According to DFT-PBEsol, Ag2S [Cmcm] (-2.4% biaxial strain in the (100) plane) (remark: without LO-TO splitting) has a highest optical phonon frequency at Γ of 289 cm^-1.